According to PBEsol, Ru4GeSi3 in R3 has an enthalpy of formation of -0.60 eV per atom.
At the PBEsol level, Zn4SSe2Te in C2/m shows an enthalpy of formation of -0.38 eV per atom.
According to PBEsol, In4Ga2Sb3As3 in Cm (remark: doubtful: it includes the strain energy of another functional's geometry) has an enthalpy of formation of -0.12 eV per atom.
According to PBE, NiCuHg2 in P4/mmm has an enthalpy of formation of 0.21 eV per atom.